DFT results

[PBEsol] VNbO4 (I-4m2), +1% equibiaxial strain in (001), other strain components zero: net magnetic moment = 0.31 μB/atom
[GFN1-xTB (tight binding)] 2H-tungsten diselenide, +2.4% equibiaxial strain in (0001), other strain components zero: energy relative to the unstrained cell = 13.37 meV/atom, mean in-plane stress, positive in tension = 4.503 GPa